Calculated properties

ωB97X-D3(BJ) run on gaseous TiBr3⁻, triplet, anion of: titanium tribromide finished: shortest distance from the central titanium atom to a ligand bromine atom = 2.479 Å, longest centre–ligand distance r_max(Ti–Br) = 2.496 Å, smallest Br–Ti–Br valence angle = 112 degrees, largest Br–Ti–Br bond angle = 124 degrees